First-principles data

K4Co(PO4)2 (C2/m); r2SCAN+U; magnetisation 0.16 T
Y2CdF8 (C2/m); DFT (r2SCAN); mean electron effective mass 0.82 electron masses